Simulation summary

| crystal | space group | system | method | remark | Hf-177 isotropic HFCC [MHz] | ¹⁷⁷Hf anisotropic hyperfine parameter b (A∥ = a + 2b) [MHz] |
|---|---|---|---|---|---|---|
| monoclinic HfO2 | P21/c | W incorporated on the Hf sublattice paired with Ca incorporated on the Hf sublattice, charge -1, spin 1/2, about C1 symmetry, nucleus: Hf with 7 O at 2.03 to 2.33 Å, 3.4 Å from the atom with the most spin | PBEsol on HSE06 geometries | hardly checked against measurements for such a metal; the isotropic part lacks core polarization | 6.01 | 0.92 |